DFT results

[r2SCAN] hexagonal InNbS2 (space group P-6m2): theoretical band-gap energy = 0.00 eV
[HSE06] Sr2AgAuO4 (space group C2/m): theoretical band-gap energy = 2.58 eV
[r2SCAN+rVV10] monoclinic Ge2La6S3Se (space group C2/m): theoretical band-gap energy = 0.00 eV
[HSE06] tetragonal Cu2F8NaYb (space group I422): theoretical band-gap energy = 5.23 eV
[r2SCAN] tetragonal Ba2BiIn3Pt4 (space group P-4m2): theoretical band-gap energy = 0.00 eV
[r2SCAN] Cr2Rh2N (space group R-3m): theoretical band-gap energy = 0.00 eV
[HSE06] HoPtF7 (space group P21/c) (remark: 4f levels left out): theoretical band-gap energy = 4.62 eV
[HSE06] orthorhombic Ir4P4Pu3 (space group Immm): theoretical band-gap energy = 0.00 eV
[HSE06] monoclinic Cl2Lu2O7Ta2 (space group C2/m): theoretical band-gap energy = 4.55 eV
[HSE06] Sr5O4 (space group I4/m): theoretical band-gap energy = 0.56 eV
[HSE06] orthorhombic lithium orthosilicate (Li4SiO4) (space group Cmcm): theoretical band-gap energy = 7.35 eV
[r2SCAN] monoclinic CH3NH3PoI3 (space group Pm): theoretical band-gap energy = 0.00 eV